Ag1 Au1 Zn8 (P2/m), lattice fixed to that of Ni8AgAu
functional: SevenNet-l3i5 (machine-learned potential)
frequency of the lowest Γ-point optical mode (negative values denote imaginary frequencies): 47.90 cm⁻¹